Compound & Case & Theory & Remark & XPS chemical shift of Ni 2p3/2 vs. Ni bonded to 4 C in Ni(CO)4(g) (adsorbate-free surface work function added) [eV] \\
\hline
Rh(111) (clean surface) & Ni atom (in C3NiO3; bonded to 3 C, and to 3 Rh of the surface) of the adsorbed product of the step Ni(CO)4 → Ni(CO)3* + CO*, coverage 1.01 per nm² & RPBE ΔSCF on r2SCAN+rVV10 geometries & not checked against measurements; the product may have lower forms; less sure for a transition metal in a compound & -3.62 \\